Relaxed structures from a DFT study of As on Ga's site at the Ga core of the 30° Shockley partial in GaP (F-43m)

They can include metastable forms and reference structures, such as a clean host or a free molecule. Learned potentials proposed many of the starting structures, and made any amorphous part.

The defect in the perfect supercell (AsGa287P288, charge -2), relaxed in r2SCAN:
576
Lattice="20.0321 -18.8864 0 20.0321 18.8864 0 0 0 15.4207" pbc="T T T"
P 20.029 -16.527 0.003
Ga 22.253 -15.739 0.003
P 15.577 -13.375 0.003
P 22.254 -13.378 0.003
Ga 17.803 -12.59 0.002
Ga 24.48 -12.59 0.003
P 11.126 -10.227 0.002
P 17.803 -10.229 0.002
P 24.48 -10.23 0.003
Ga 13.352 -9.441 0.002
Ga 20.03 -9.443 0.002
P 13.352 -7.08 0.002
P 20.026 -7.083 0.002
P 26.673 -7.079 0.02
Ga 8.9 -6.292 0.002
Ga 15.578 -6.294 0.001
Ga 22.254 -6.297 0.001
Ga 28.905 -6.314 0.039
P 35.62 -3.961 0.01
P 8.902 -3.931 0.002
P 15.58 -3.934 0.002
P 22.258 -3.936 0.001
P 28.943 -3.942 0.003
Ga 24.49 -3.153 0
Ga 4.447 -3.146 0.002
Ga 11.127 -3.143 0.002
Ga 17.808 -3.148 0.002
Ga 31.169 -3.121 0.034
P 4.45 -0.785 0.003
P 11.128 -0.784 0.003
P 17.807 -0.789 0.002
P 24.486 -0.789 0.001
P 31.145 -0.76 0.016
P 37.837 -0.791 0.001
Ga 6.675 0.003 0.003
Ga 13.355 0.004 0.002
Ga 20.034 -0.001 0.001
Ga 26.715 -0.004 -0.001
P 6.677 2.362 0.003
P 13.355 2.361 0.003
P 20.033 2.36 0.001
P 26.709 2.361 0.001
P 33.384 2.363 0.002
Ga 15.582 3.149 0.005
Ga 22.259 3.148 0.001
Ga 35.608 3.149 0.002
Ga 8.904 3.155 0.004
Ga 28.934 3.152 0
P 8.906 5.51 0.002
P 15.583 5.502 0.006
P 22.257 5.509 0.001
P 28.932 5.515 0.001
Ga 11.137 6.309 0.009
Ga 17.803 6.301 0.003
Ga 24.482 6.297 0.001
Ga 31.158 6.297 0.001
P 11.155 8.657 0.011
P 17.803 8.658 0.003
P 24.482 8.658 0.001
Ga 20.025 9.445 0.003
Ga 26.706 9.447 0.001
Ga 13.375 9.533 0.028
P 20.038 11.805 0.006
P 26.709 11.808 0.002
Ga 15.501 12.541 0.026
Ga 22.256 12.591 0.004
P 22.257 14.952 0.003
Ga 17.795 15.725 0.008
Ga 20.024 18.882 0.004
Ga 32.339 -6.343 1.843
Ga 18.913 -15.741 1.929
P 18.914 -13.379 1.93
P 25.597 -13.375 1.929
Ga 14.464 -12.589 1.93
Ga 21.14 -12.592 1.93
P 14.464 -10.228 1.93
P 21.14 -10.231 1.931
P 27.825 -10.226 1.928
Ga 10.013 -9.44 1.929
Ga 16.69 -9.442 1.93
Ga 23.368 -9.444 1.929
P 10.015 -7.079 1.928
P 16.688 -7.081 1.929
P 23.346 -7.084 1.938
P 30.07 -7.078 1.933
Ga 12.239 -6.292 1.929
Ga 18.915 -6.297 1.929
Ga 25.571 -6.299 1.938
P 32.276 -3.96 1.932
P 5.564 -3.931 1.93
P 12.24 -3.932 1.929
P 18.919 -3.936 1.929
P 25.595 -3.935 1.931
Ga 27.83 -3.154 1.923
Ga 34.492 -3.16 1.919
Ga 7.788 -3.144 1.93
Ga 14.467 -3.145 1.929
Ga 21.147 -3.15 1.929
P 1.113 -0.787 1.931
P 7.79 -0.784 1.93
P 14.467 -0.787 1.929
P 21.146 -0.788 1.929
P 27.821 -0.786 1.93
P 34.495 -0.792 1.927
Ga 3.335 0.002 1.931
Ga 10.015 0.005 1.931
Ga 16.695 -0.001 1.93
Ga 23.374 -0.002 1.927
Ga 30.043 0.021 1.935
Ga 36.718 -0.007 1.926
P 3.338 2.362 1.93
P 10.017 2.362 1.931
P 16.695 2.356 1.931
P 23.371 2.36 1.928
P 30.04 2.381 1.936
P 36.721 2.358 1.929
Ga 18.919 3.149 1.929
Ga 25.598 3.147 1.928
Ga 32.271 3.149 1.929
Ga 5.563 3.152 1.929
Ga 12.245 3.152 1.932
P 12.246 5.505 1.933
P 18.92 5.508 1.929
P 25.595 5.51 1.928
P 32.27 5.512 1.93
Ga 7.794 6.303 1.927
Ga 14.475 6.296 1.939
Ga 21.143 6.297 1.929
Ga 27.819 6.3 1.928
P 14.47 8.643 1.929
P 21.145 8.657 1.929
P 27.82 8.662 1.928
Ga 16.685 9.449 1.933
Ga 23.368 9.445 1.929
Ga 10.024 9.453 1.919
P 16.706 11.806 1.928
P 23.375 11.806 1.93
Ga 18.92 12.584 1.938
Ga 25.595 12.595 1.93
P 18.924 14.949 1.933
Ga 21.142 15.736 1.932
Ga 28.95 -6.301 3.849
Ga 31.17 -3.162 3.848
Ga 13.366 9.45 3.849
P 13.35 11.806 3.832
Ga 15.577 12.578 3.848
P 20.029 -16.527 3.857
Ga 22.254 -15.738 3.857
P 15.576 -13.379 3.857
P 22.256 -13.377 3.857
Ga 17.801 -12.593 3.857
Ga 24.484 -12.587 3.857
P 11.125 -10.227 3.857
P 17.801 -10.231 3.857
P 24.483 -10.228 3.857
Ga 13.351 -9.441 3.857
Ga 20.028 -9.444 3.858
Ga 26.714 -9.438 3.855
P 13.349 -7.08 3.857
P 20.018 -7.083 3.86
P 26.709 -7.078 3.855
Ga 8.904 -6.291 3.856
Ga 15.574 -6.294 3.856
Ga 22.244 -6.297 3.862
P 8.903 -3.931 3.857
P 15.578 -3.934 3.857
P 22.256 -3.935 3.858
P 28.937 -3.937 3.856
P 35.609 -3.941 3.854
Ga 17.806 -3.15 3.856
Ga 4.45 -3.145 3.859
Ga 11.129 -3.144 3.858
Ga 24.488 -3.149 3.857
P 4.452 -0.784 3.858
P 11.13 -0.785 3.858
P 17.807 -0.791 3.856
P 24.481 -0.786 3.858
P 31.156 -0.79 3.853
P 37.834 -0.79 3.856
Ga 6.676 0.005 3.858
Ga 13.356 0.002 3.858
Ga 20.033 -0.001 3.856
Ga 26.711 -0.004 3.856
Ga 33.382 -0.008 3.854
P 6.678 2.364 3.858
P 13.358 2.358 3.859
P 20.033 2.359 3.856
P 26.707 2.362 3.857
P 33.382 2.359 3.856
Ga 15.586 3.142 3.862
Ga 22.259 3.148 3.855
Ga 35.607 3.143 3.856
Ga 8.905 3.155 3.858
Ga 28.93 3.159 3.86
P 8.905 5.513 3.857
P 15.587 5.495 3.861
P 22.259 5.508 3.855
P 28.929 5.52 3.859
Ga 11.134 6.305 3.857
Ga 17.807 6.296 3.858
Ga 24.482 6.297 3.855
Ga 31.157 6.298 3.857
P 11.133 8.661 3.855
P 17.809 8.654 3.857
P 24.484 8.658 3.855
Ga 20.031 9.443 3.858
Ga 26.706 9.45 3.855
P 20.046 11.803 3.861
P 26.713 11.81 3.855
Ga 22.264 12.59 3.862
P 22.261 14.952 3.859
Ga 17.799 15.731 3.856
Ga 20.025 18.883 3.857
Ga 18.914 -15.741 5.785
P 18.916 -13.379 5.785
P 25.597 -13.374 5.785
Ga 14.463 -12.592 5.784
Ga 21.142 -12.591 5.785
P 14.462 -10.23 5.784
P 21.142 -10.23 5.785
P 27.824 -10.225 5.785
Ga 10.013 -9.439 5.784
Ga 16.688 -9.444 5.784
Ga 23.371 -9.441 5.785
P 10.015 -7.078 5.785
P 16.681 -7.083 5.784
P 23.365 -7.081 5.782
P 30.049 -7.078 5.783
Ga 12.239 -6.292 5.785
Ga 18.905 -6.296 5.784
Ga 25.598 -6.297 5.783
Ga 32.286 -6.305 5.755
P 5.567 -3.931 5.785
P 12.241 -3.933 5.785
P 18.915 -3.936 5.784
P 25.598 -3.935 5.784
P 32.27 -3.938 5.782
Ga 27.832 -3.156 5.789
Ga 34.495 -3.159 5.784
Ga 7.79 -3.143 5.785
Ga 14.467 -3.147 5.785
Ga 21.143 -3.148 5.783
P 1.111 -0.787 5.785
P 7.791 -0.783 5.785
P 14.469 -0.788 5.786
P 21.143 -0.787 5.784
P 27.821 -0.79 5.783
P 34.494 -0.791 5.784
Ga 3.335 0.001 5.785
Ga 10.017 0.006 5.785
Ga 16.697 -0.007 5.785
Ga 23.37 0.001 5.784
Ga 30.049 -0.003 5.781
Ga 36.718 -0.007 5.785
P 16.7 2.348 5.785
P 3.337 2.363 5.785
P 10.017 2.364 5.786
P 23.369 2.362 5.784
P 30.043 2.364 5.782
P 36.721 2.358 5.785
Ga 18.922 3.146 5.785
Ga 25.595 3.15 5.783
Ga 32.27 3.145 5.784
Ga 5.564 3.153 5.785
Ga 12.245 3.153 5.785
P 12.244 5.51 5.786
P 18.923 5.505 5.785
P 25.594 5.513 5.783
P 32.269 5.509 5.784
Ga 7.794 6.304 5.785
Ga 14.473 6.297 5.783
Ga 21.147 6.295 5.784
Ga 27.816 6.308 5.783
P 14.469 8.653 5.784
P 21.149 8.654 5.784
P 27.818 8.667 5.784
Ga 10.024 9.45 5.785
Ga 16.693 9.444 5.784
Ga 23.371 9.444 5.784
P 16.696 11.804 5.783
P 23.385 11.805 5.784
Ga 18.919 12.586 5.782
Ga 25.603 12.595 5.785
P 18.918 14.95 5.785
Ga 21.14 15.736 5.785
P 20.029 -16.527 7.713
Ga 22.254 -15.738 7.713
P 15.576 -13.379 7.712
P 22.256 -13.377 7.712
Ga 17.801 -12.593 7.712
Ga 24.484 -12.587 7.713
P 11.126 -10.226 7.712
P 17.801 -10.231 7.711
P 24.483 -10.228 7.712
Ga 13.351 -9.441 7.712
Ga 20.027 -9.444 7.711
Ga 26.715 -9.437 7.716
P 13.351 -7.08 7.713
P 20.017 -7.083 7.707
P 26.702 -7.078 7.71
Ga 8.903 -6.292 7.714
Ga 15.576 -6.294 7.713
Ga 22.242 -6.297 7.704
Ga 28.942 -6.308 7.72
P 8.903 -3.931 7.713
P 15.579 -3.934 7.713
P 22.254 -3.935 7.709
P 28.938 -3.938 7.72
P 35.61 -3.94 7.715
Ga 24.485 -3.15 7.71
Ga 31.173 -3.15 7.718
Ga 4.449 -3.145 7.712
Ga 11.128 -3.144 7.713
Ga 17.807 -3.15 7.714
P 4.452 -0.784 7.712
P 11.129 -0.785 7.713
P 17.808 -0.791 7.715
P 24.482 -0.786 7.709
P 31.153 -0.782 7.708
P 37.834 -0.79 7.714
Ga 6.676 0.005 7.712
Ga 13.355 0.003 7.713
Ga 20.034 -0.001 7.713
Ga 26.711 -0.001 7.709
Ga 33.381 -0.008 7.714
P 6.678 2.364 7.713
P 13.356 2.36 7.713
P 20.033 2.359 7.713
P 26.706 2.364 7.708
P 33.382 2.359 7.712
Ga 15.586 3.14 7.708
Ga 22.259 3.148 7.713
Ga 35.607 3.144 7.712
Ga 8.905 3.156 7.713
Ga 28.929 3.162 7.703
P 8.905 5.513 7.714
P 15.588 5.493 7.704
P 22.258 5.508 7.713
P 28.929 5.522 7.706
Ga 11.135 6.304 7.715
Ga 17.808 6.296 7.711
Ga 24.483 6.297 7.713
Ga 31.157 6.298 7.711
P 11.133 8.66 7.716
P 17.809 8.655 7.713
P 24.484 8.658 7.713
Ga 20.032 9.442 7.71
Ga 26.706 9.449 7.713
Ga 13.362 9.454 7.712
P 13.347 11.809 7.68
P 20.05 11.803 7.702
P 26.712 11.809 7.715
Ga 15.572 12.58 7.712
Ga 22.267 12.591 7.707
P 22.26 14.953 7.712
Ga 17.8 15.731 7.714
Ga 20.025 18.883 7.713
Ga 18.913 -15.741 9.64
P 18.914 -13.379 9.639
P 25.596 -13.375 9.64
Ga 14.464 -12.589 9.639
Ga 21.14 -12.592 9.64
P 14.464 -10.227 9.639
P 21.14 -10.232 9.639
P 27.824 -10.226 9.644
Ga 10.013 -9.44 9.64
Ga 16.69 -9.442 9.639
Ga 23.367 -9.443 9.64
Ga 30.054 -9.433 9.646
P 10.015 -7.079 9.641
P 16.689 -7.081 9.64
P 23.343 -7.083 9.627
P 30.05 -7.08 9.646
Ga 12.239 -6.292 9.641
Ga 18.916 -6.297 9.64
Ga 25.564 -6.3 9.628
Ga 32.284 -6.302 9.642
P 5.563 -3.931 9.641
P 12.241 -3.932 9.641
P 18.919 -3.936 9.64
P 25.59 -3.936 9.633
P 32.272 -3.936 9.643
Ga 34.491 -3.157 9.645
Ga 7.788 -3.144 9.64
Ga 14.467 -3.145 9.64
Ga 21.147 -3.15 9.639
P 1.113 -0.786 9.64
P 7.789 -0.785 9.64
P 14.468 -0.786 9.641
P 21.146 -0.788 9.64
P 27.82 -0.782 9.632
P 34.495 -0.79 9.643
Ga 3.335 0.002 9.64
Ga 10.015 0.004 9.64
Ga 16.695 0.001 9.641
Ga 23.375 -0.002 9.639
Ga 30.04 0.03 9.627
Ga 36.717 -0.006 9.643
P 3.338 2.362 9.64
P 10.016 2.362 9.64
P 16.695 2.359 9.642
P 23.371 2.36 9.64
P 30.038 2.386 9.626
P 36.721 2.36 9.64
Ga 18.92 3.149 9.64
Ga 25.598 3.147 9.639
Ga 32.271 3.15 9.639
Ga 5.564 3.152 9.641
Ga 12.243 3.153 9.641
P 12.244 5.508 9.642
P 18.919 5.508 9.641
P 25.596 5.51 9.64
P 32.271 5.513 9.638
Ga 7.792 6.304 9.644
Ga 14.477 6.285 9.628
Ga 21.143 6.297 9.64
Ga 27.82 6.3 9.639
P 14.474 8.631 9.629
P 21.145 8.657 9.641
P 27.82 8.661 9.64
Ga 16.688 9.447 9.64
Ga 23.367 9.445 9.64
P 16.723 11.807 9.626
P 23.372 11.806 9.641
Ga 18.935 12.586 9.626
Ga 25.594 12.594 9.641
P 18.922 14.951 9.64
Ga 21.141 15.738 9.64
Ga 27.823 -3.149 9.652
P 13.48 11.723 11.409
P 26.672 -7.076 11.538
P 31.142 -0.755 11.537
P 20.029 -16.526 11.567
Ga 22.253 -15.739 11.567
P 15.578 -13.374 11.566
P 22.253 -13.379 11.567
Ga 17.803 -12.589 11.567
Ga 24.48 -12.59 11.567
P 11.126 -10.227 11.567
P 17.803 -10.228 11.567
P 24.48 -10.231 11.566
Ga 13.352 -9.441 11.567
Ga 20.03 -9.443 11.567
Ga 26.708 -9.432 11.571
P 13.352 -7.08 11.568
P 20.027 -7.083 11.567
Ga 8.901 -6.292 11.568
Ga 15.578 -6.294 11.568
Ga 22.255 -6.298 11.566
Ga 28.925 -6.302 11.571
P 8.902 -3.931 11.568
P 15.579 -3.934 11.568
P 22.259 -3.936 11.567
P 28.938 -3.937 11.567
P 35.611 -3.941 11.575
Ga 24.491 -3.153 11.566
Ga 4.446 -3.146 11.568
Ga 11.128 -3.143 11.568
Ga 17.807 -3.148 11.568
Ga 31.163 -3.137 11.568
P 4.449 -0.786 11.568
P 11.128 -0.784 11.568
P 17.807 -0.788 11.568
P 24.486 -0.789 11.566
P 37.838 -0.787 11.569
Ga 6.674 0.003 11.568
Ga 13.355 0.005 11.568
Ga 20.034 0 11.567
Ga 26.716 -0.005 11.566
Ga 33.374 -0.003 11.57
P 6.676 2.361 11.568
P 13.355 2.362 11.569
P 20.033 2.36 11.568
P 26.709 2.361 11.566
P 33.385 2.364 11.566
Ga 22.259 3.148 11.567
Ga 35.608 3.15 11.567
Ga 8.903 3.153 11.568
Ga 15.582 3.153 11.57
Ga 28.935 3.151 11.566
P 8.903 5.508 11.57
P 15.579 5.507 11.57
P 22.257 5.509 11.568
P 28.932 5.514 11.567
Ga 11.131 6.309 11.57
Ga 17.802 6.3 11.568
Ga 24.482 6.297 11.567
Ga 31.158 6.297 11.567
P 11.134 8.662 11.577
P 17.804 8.657 11.569
P 24.482 8.658 11.568
Ga 13.384 9.415 11.572
Ga 20.026 9.446 11.568
Ga 26.706 9.447 11.567
P 20.032 11.806 11.57
P 26.709 11.808 11.568
Ga 15.625 12.574 11.569
Ga 22.252 12.59 11.569
P 22.256 14.952 11.569
Ga 17.796 15.733 11.568
Ga 20.026 18.884 11.567
As 31.883 -6.023 12.857
Ga 18.922 -15.729 13.495
P 18.92 -13.37 13.495
P 25.58 -13.394 13.495
Ga 14.464 -12.59 13.495
Ga 21.145 -12.586 13.495
P 27.802 -10.262 13.493
P 14.464 -10.228 13.495
P 21.144 -10.227 13.495
Ga 10.013 -9.44 13.495
Ga 16.691 -9.443 13.495
Ga 23.372 -9.44 13.494
P 29.807 -7.185 13.52
P 10.014 -7.079 13.495
P 16.689 -7.082 13.495
P 23.366 -7.081 13.495
Ga 12.239 -6.292 13.495
Ga 18.916 -6.296 13.495
Ga 25.6 -6.302 13.487
P 5.563 -3.932 13.495
P 12.241 -3.932 13.495
P 18.919 -3.936 13.495
P 25.6 -3.938 13.494
P 32.291 -3.69 13.512
Ga 27.833 -3.155 13.491
Ga 7.787 -3.144 13.495
Ga 14.467 -3.145 13.495
Ga 21.148 -3.15 13.494
Ga 34.532 -3.121 13.519
P 1.108 -0.791 13.496
P 7.789 -0.784 13.496
P 14.468 -0.786 13.495
P 21.146 -0.788 13.494
P 27.826 -0.789 13.494
P 34.52 -0.76 13.492
Ga 3.33 -0.005 13.496
Ga 10.015 0.006 13.496
Ga 16.695 0.001 13.496
Ga 23.375 -0.003 13.493
Ga 30.055 -0.001 13.485
Ga 36.732 0.021 13.495
P 3.33 2.354 13.496
P 10.016 2.364 13.496
P 16.694 2.359 13.496
P 23.371 2.36 13.494
P 30.044 2.366 13.494
P 36.733 2.38 13.495
Ga 5.554 3.139 13.496
Ga 25.598 3.147 13.494
Ga 32.271 3.147 13.493
Ga 12.243 3.157 13.496
Ga 18.919 3.15 13.495
P 12.244 5.512 13.498
P 18.918 5.509 13.495
P 25.595 5.51 13.494
P 32.271 5.511 13.495
Ga 7.77 6.28 13.497
Ga 14.47 6.307 13.504
Ga 21.142 6.298 13.495
Ga 27.82 6.3 13.494
P 14.465 8.654 13.52
P 21.143 8.658 13.495
P 27.82 8.661 13.494
Ga 9.999 9.403 13.521
Ga 23.366 9.445 13.495
Ga 16.682 9.451 13.495
P 16.694 11.807 13.52
P 23.372 11.806 13.496
Ga 18.908 12.584 13.504
Ga 25.593 12.594 13.495
P 18.915 14.948 13.497
Ga 21.135 15.734 13.496
P 13.306 11.837 15.299
Ga 26.712 -9.438 15.418
Ga 33.382 -0.006 15.417
